First-principles data

Within r2SCAN, a Zn atom (neighbours O at 1.88, 1.95 and 2.01 Å; nearest metal In at 2.99 Å; 1.8 Å from the defect) at an O vacancy (charge +1; the missing O was bonded to 3 In and 1 Zn; nearest metals Zn at 1.8 Å, In at 2.0 Å, In at 2.3 Å, In at 2.5 Å and Ga at 3.6 Å) in amorphous InGaZnO4 (remark: a learned potential made the glass; this form is never the stable one in HSE06) is found to have an atomic s spin population ρ_s in the PAW sphere of 0.035 electrons, a l = 1 projected spin population in the atom's PAW augmentation sphere of 0.038 electrons and an on-site d spin population (PAW sphere) of 0.005 electrons.